DFT results

Rb2UBr5 (Pnma, orthorhombic) by r²SCAN+U => field gradient Vzz (Rb) 1.64 ×10²¹ V/m², field gradient's asymmetry (Rb) 0.99, quadrupole coupling size (Rb) 5.31 MHz, highest NQR line (Rb) 3.06 MHz
YBi2O4Br (P4/mmm) by DFT-r2SCAN => field gradient Vzz (Y) -2.01 ×10²¹ V/m², field gradient's asymmetry (Y) 0.00, field gradient Vzz (Bi) -23.3 ×10²¹ V/m², field gradient's asymmetry (Bi) 0.00, quadrupole coupling size (Bi) 238 MHz, highest NQR line (Bi) 39.7 MHz
TiGeO4 (Cmmm, orthorhombic) by DFT-r2SCAN => field gradient Vzz (Ti) 2.23 ×10²¹ V/m², field gradient's asymmetry (Ti) 0.44, quadrupole coupling size (Ti) 13.3 MHz, highest NQR line (Ti) 2.79 MHz, field gradient Vzz (Ge) -3.84 ×10²¹ V/m², field gradient's asymmetry (Ge) 0.60
ordered GeTe0.5Se0.5 (Pm, monoclinic) by r²SCAN+rVV10 => field gradient Vzz (Se) -7.12 ×10²¹ V/m², field gradient's asymmetry (Se) 0.40
ordered In0.5Al0.5Te (I4/mcm, tetragonal) by r²SCAN+rVV10 => field gradient Vzz (In) -0.67 ×10²¹ V/m², field gradient's asymmetry (In) 0.00, quadrupole coupling size (In) 12.5 MHz, highest NQR line (In) 2.08 MHz, field gradient Vzz (Al) -0.169 ×10²¹ V/m², field gradient's asymmetry (Al) 0.00
Na4MgBr6 (Cc, monoclinic) by r²SCAN+rVV10 => field gradient Vzz (Mg) -1.22 ×10²¹ V/m², field gradient's asymmetry (Mg) 0.55, quadrupole coupling size (Mg) 5.86 MHz, highest NQR line (Mg) 1.67 MHz
Hf(HPO3)2 (P-3, trigonal) by r²SCAN+rVV10 => field gradient Vzz (Hf) 6.73 ×10²¹ V/m², field gradient's asymmetry (Hf) 0.00, quadrupole coupling size (Hf) 549 MHz, highest NQR line (Hf) 118 MHz, field gradient Vzz (H) 1.73 ×10²¹ V/m², field gradient's asymmetry (H) 0.00
LuAgO2 (P63/mmc, hexagonal) by DFT-r2SCAN => field gradient Vzz (Ag) -20.1 ×10²¹ V/m², field gradient's asymmetry (Ag) 0.00, field gradient Vzz (Lu) 23.0 ×10²¹ V/m², field gradient's asymmetry (Lu) 0.00, quadrupole coupling size (Lu) 1942 MHz, highest NQR line (Lu) 416 MHz
La6PtP2Se3 (C2/m, monoclinic) by r²SCAN+rVV10 => field gradient Vzz (P) 0.57 ×10²¹ V/m², field gradient's asymmetry (P) 0.24
C16H30Si2 (P-1, triclinic) by r²SCAN+rVV10 => field gradient Vzz (Si) 1.45 ×10²¹ V/m², field gradient's asymmetry (Si) 0.20
Ca2MgMnSe4 (P2/m, monoclinic) by DFT-r2SCAN => field gradient Vzz (Mg) 0.152 ×10²¹ V/m², field gradient's asymmetry (Mg) 0.10, quadrupole coupling size (Mg) 0.733 MHz, highest NQR line (Mg) 0.220 MHz, field gradient Vzz (Mn) 0.43 ×10²¹ V/m², field gradient's asymmetry (Mn) 0.17
AgGeTeS (Cm) by r²SCAN+rVV10 => field gradient Vzz (Te) 38.7 ×10²¹ V/m², field gradient's asymmetry (Te) 0.88, field gradient Vzz (S) 9.75 ×10²¹ V/m², field gradient's asymmetry (S) 0.31, quadrupole coupling size (S) 16.4 MHz, highest NQR line (S) 8.32 MHz